formula; space group; experiment; functional; result
Ca2MgPAs; Cmc2_1; -; PET-MAD-S 1.6+D3(BJ) (machine-learned potential); "shear modulus (VRH average) 35.66 GPa; E_VRH 86.67 GPa; Poisson's ratio from the Hill-averaged bulk and shear moduli 0.215; isotropic aggregate VP 5.795 km/s; polycrystalline shear wave velocity 3.491 km/s; Debye temperature from elastic wave velocities 399.1 K"
FeNiTi2O6; R3; -; SevenNet-l3i5 (machine-learned potential); "shear modulus (VRH average) 40.56 GPa; E_VRH 112.6 GPa; highest phonon frequency at q = 0 for the cell used in the calculation 651.1 cm^-1; ΔH_mix relative to NiTiO3 (R-3) and FeTiO3 (R-3) 9.535 meV per atom; Poisson's ratio from the Hill-averaged bulk and shear moduli 0.388; isotropic aggregate VP 6.806 km/s"
Ti2RuFe2IrZnGa; I2_12_12_1; -; MACE-MPA-0 (machine-learned potential); "shear modulus (VRH average) 85.34 GPa; E_VRH 221.8 GPa; highest phonon frequency at q = 0 for the cell used in the calculation 241.2 cm^-1; ΔH_mix relative to Ti2RuFe2IrGa2 (P-4m2) and Ti2RuFe2IrZn2 (P-4m2) -1.055 meV per atom; Poisson's ratio from the Hill-averaged bulk and shear moduli 0.300; isotropic aggregate VP 5.541 km/s"
Sr4MgZnSb3As; Cm; -; MACE-MPA-0+D3(BJ) (machine-learned potential); "shear modulus (VRH average) 18.92 GPa; E_VRH 48.47 GPa; highest phonon frequency at q = 0 for the cell used in the calculation 247.0 cm^-1; ΔH_mix relative to Sr4MgZnSb4 (Cm) and Sr4MgZnAs4 (Cm) 5.229 meV per atom; Poisson's ratio from the Hill-averaged bulk and shear moduli 0.281; isotropic aggregate VP 3.602 km/s"
tricalcium aluminate; I4/mmm; Ca3Al2O6 (Pa-3): Young's modulus 145 GPa; SevenNet-0+D3(BJ) (machine-learned potential); "shear modulus (VRH average) 68.25 GPa; E_VRH 174.2 GPa; C11 195.5 GPa; C12 147.6 GPa; C13 57.17 GPa; C33 255.8 GPa"
ordered InSe0.5S0.5; P6_3mc; -; PET-OMat-S+D3(BJ) (machine-learned potential); "shear modulus (VRH average) 15.85 GPa; E_VRH 40.60 GPa; C11 69.90 GPa; C12 26.00 GPa; C13 15.80 GPa; C33 38.48 GPa"
Ca6S5; C2/m; -; PET-MAD-S 1.6+D3(BJ) (machine-learned potential); "shear modulus (VRH average) 37.09 GPa; E_VRH 90.36 GPa; Poisson's ratio from the Hill-averaged bulk and shear moduli 0.218; isotropic aggregate VP 6.449 km/s; polycrystalline shear wave velocity 3.872 km/s; Debye temperature from elastic wave velocities 439.3 K"
V10Co; C2/m; -; SevenNet-l3i5 (machine-learned potential); "shear modulus (VRH average) 52.85 GPa; E_VRH 144.2 GPa; Poisson's ratio from the Hill-averaged bulk and shear moduli 0.364; isotropic aggregate VP 6.160 km/s; polycrystalline shear wave velocity 2.848 km/s; Debye temperature from elastic wave velocities 404.5 K"
Ni4Cu; I4/mmm; -; MACE-MPA-0 (machine-learned potential); "shear modulus (VRH average) 82.32 GPa; E_VRH 215.5 GPa; C11 330.3 GPa; C12 76.95 GPa; C13 157.1 GPa; C33 248.8 GPa"
Mg2Cd3S4Te; I-4m2; -; PET-OMat-S (machine-learned potential); "shear modulus (VRH average) 15.73 GPa; E_VRH 42.64 GPa; C11 79.25 GPa; C12 29.28 GPa; C13 41.64 GPa; C33 58.68 GPa"
Ba2UNiO6; Fm-3m; -; DFT (r2SCAN); "shear modulus (VRH average) 58.58 GPa; E_VRH 152.2 GPa; C11 196.3 GPa; C12 90.94 GPa; C44 62.89 GPa; maximum spin magnetic moment on a single atom 1.621 Bohr magnetons"
Sc2Nb2Fe2Si3Ge; Cm; -; MACE-MPA-0 (machine-learned potential); "shear modulus (VRH average) 72.29 GPa; E_VRH 186.4 GPa; highest phonon frequency at q = 0 for the cell used in the calculation 410.2 cm^-1; ΔH_mix relative to ScNbFeSi2 (C2/m) and ScNbFeGe2 (C2/m) 35.01 meV per atom; Poisson's ratio from the Hill-averaged bulk and shear moduli 0.289; isotropic aggregate VP 6.456 km/s"
Hf2Zr2SiC2; Cmcm; -; PET-MAD-S 1.6 (machine-learned potential); "shear modulus (VRH average) 108.8 GPa; E_VRH 265.2 GPa; highest phonon frequency at q = 0 for the cell used in the calculation 583.0 cm^-1; ΔH_mix relative to Zr4SiC2 (Cmcm) and Hf4SiC2 (Cmcm) 24.82 meV per atom; Poisson's ratio from the Hill-averaged bulk and shear moduli 0.219; isotropic aggregate VP 5.818 km/s"
SnPb5SeS5; Pm; -; PET-OMat-S (machine-learned potential); "shear modulus (VRH average) 19.81 GPa; E_VRH 51.04 GPa; highest phonon frequency at q = 0 for the cell used in the calculation 220.5 cm^-1; Poisson's ratio from the Hill-averaged bulk and shear moduli 0.288; isotropic aggregate VP 3.074 km/s; polycrystalline shear wave velocity 1.676 km/s"
La3Al2Ge4; C2/m; -; PET-OMAD-S (machine-learned potential); "shear modulus (VRH average) 24.90 GPa; E_VRH 66.77 GPa; highest phonon frequency at q = 0 for the cell used in the calculation 298.2 cm^-1; Poisson's ratio from the Hill-averaged bulk and shear moduli 0.341; isotropic aggregate VP 4.069 km/s; polycrystalline shear wave velocity 1.999 km/s"
Co3Pt2Cu7; P2/m; -; EAM (force field); "shear modulus (VRH average) 57.18 GPa; E_VRH 153.3 GPa; highest phonon frequency at q = 0 for the cell used in the calculation 289.6 cm^-1; ΔH_mix relative to Co5Cu7 (Cmmm) and Pt5Cu7 (Cmmm) -22.74 meV per atom; Poisson's ratio from the Hill-averaged bulk and shear moduli 0.341; isotropic aggregate VP 4.438 km/s"